Computed values

At the r2SCAN level, interstitial Si in zinc-blende SiGe [F-43m] (an ordered alloy, charge 0, C1 symmetry) shows a mean Si–Si distance (defect Si to 3 neighbours, 64-site cell, 1 k-point) of 2.363 Å and a total magnetic moment (spin contribution) of 0 Bohr magnetons.